Crystal & Symmetry & System & Theory & Remark & Result \\
\hline
NbSnS₄ & - & 2D slab, -0.75% uniaxial strain in its plane, at right angles to a shortest lattice vector & RPBE & - & average DOS within approximately ±0.2 eV of the Fermi level 0.456 states/eV per atom \\
Ti & P6/mmm & at 4 GPa & GGA-PBEsol & doubtful: the average over energy may be far from the value at the Fermi level itself, and can even change the other way & average DOS within approximately ±0.2 eV of the Fermi level 0.953 states/eV per atom \\
KLaHf₂Se₆ & P4/mmm, no. 123 & on the lattice of KLaRu2Se6 & BLYP & doubtful & average DOS within approximately ±0.2 eV of the Fermi level 0.036 states/eV per atom \\
NbCrGe & P-62m, no. 189 & +4.5% uniaxial strain along [0001], other dimensions held & GGA-PBEsol & - & average DOS within approximately ±0.2 eV of the Fermi level 0.645 states/eV per atom; E_strained − E_unstrained 22.80 meV/atom; tension-positive uniaxial stress 11.20 GPa \\
TiWCo₆ & P4/mmm, no. 123 & +2.25% biaxial strain in the (001) plane & GGA-PBE & - & average DOS within approximately ±0.2 eV of the Fermi level 1.051 states/eV per atom; ⟨σ∥⟩ (tension positive) 7.808 GPa \\
LaMg & Pm-3m, no. 221 & on the lattice of LaZn & r²SCAN & - & average DOS within approximately ±0.2 eV of the Fermi level 0.830 states/eV per atom; average vF 4.722 10⁵ m/s \\
beta-PdZn & P4/mmm, no. 123 & +2% uniaxial strain along [100], other dimensions held & PW91 & - & average DOS within approximately ±0.2 eV of the Fermi level 0.220 states/eV per atom; average vF 11.01 10⁵ m/s; E_strained − E_unstrained 3.366 meV/atom; tension-positive uniaxial stress 3.833 GPa \\
As₂OTe₂ & P4/nmm, no. 129 & - & GGA-PBE & doubtful & average DOS within approximately ±0.2 eV of the Fermi level 0.151 states/eV per atom \\
Fe₂Pt₂Co₃ & I4/mmm, no. 139 & - & GGA-PBE & - & average DOS within approximately ±0.2 eV of the Fermi level 1.072 states/eV per atom; spin polarization ratio near the Fermi energy -68.07 %; largest atomic spin magnetic moment 2.763 μB \\
LaTiO₂Se & P4/mmm, no. 123 & - & r²SCAN & - & average DOS within approximately ±0.2 eV of the Fermi level 0.374 states/eV per atom \\
IrCo2Pt & I-4m2 & -0.5% biaxial strain in the (100) plane & GGA-PBEsol & - & average DOS within approximately ±0.2 eV of the Fermi level 1.480 states/eV per atom; average vF 2.768 10⁵ m/s; spin polarization ratio near the Fermi energy -4.60 %; largest atomic spin magnetic moment 1.386 μB; E_strained − E_unstrained 0.753 meV/atom; ⟨σ∥⟩ (tension positive) -1.907 GPa \\
GeTaCSn & Pmm2, no. 25 & - & GGA-PBE & - & average DOS within approximately ±0.2 eV of the Fermi level 0.567 states/eV per atom; average vF 4.640 10⁵ m/s \\